Calculated properties

Hf2Ga/BeTe(001) interface; r2SCAN; interface energy: 0.44 J/m2
Pm-3m Ti3AlN(110) on P4mm PbTiO3(100); r²SCAN+rVV10; shortest interatomic distance across the interface: 1.98 Å; interface dipole: -0.10 eV
Ge3N4(10-10) deposited on CuInS2(101); r²SCAN+rVV10; W_sep: 1.13 J/m2; shortest interatomic distance across the interface: 2.06 Å; interface dipole: -1.24 eV
CuAl on 6H-SiC(000-1); r2SCAN; interface energy: 1.97 J/m2
KCl(100) deposited on Si(100); r²SCAN+rVV10; W_sep: 0.33 J/m2; shortest interatomic distance across the interface: 2.27 Å; interface dipole: -1.70 eV
VN(110) with a K(110) overlayer; r²SCAN+rVV10; W_sep: 1.23 J/m2; work of adhesion (capped at twice the metal surface energy): 0.26 J/m2; contact angle θ: 0 °; interfacial separation: 2.25 Å
Ni2Si/Ga2AsSb(001) interface; r²SCAN with HSE06 band edges (remark: this method failed a lab check: a barrier's change between two contacts on one III–V crystal; this method failed a lab check: a barrier's change between two nitrides or other such compounds on Si or Ge); φBn: 0.19 eV; φBp: 0.22 eV
Pnma SrRuO3(010) on R-3c LaAlO3(01-12); r²SCAN+rVV10; shortest interatomic distance across the interface: 1.89 Å